DFT results

DFT (LDA) run on rhombohedral Ti₂CuBe₃ [R3̄m, No. 166] finished: volume = 10.9 Å³/atom